DFT results

Compound; Method; Remark; Interlayer mass-transport rate per path, hopping mechanism, downward, at 25 °C [s⁻¹]; Interlayer mass-transport rate per path, hopping mechanism, downward, at 100 °C [s⁻¹]; Interlayer mass-transport rate per path, hopping mechanism, downward, at 250 °C [s⁻¹]
single In atom adsorbed at an A-type, square-microfaceted step of Ru(0001); transition-state theory on r2SCAN+rVV10 with PBEsol's prefactor; "this method missed its lab check on barriers; the slab's magnetism may be an artefact"; 1.7e+09; 5.9e+09; 2.5e+10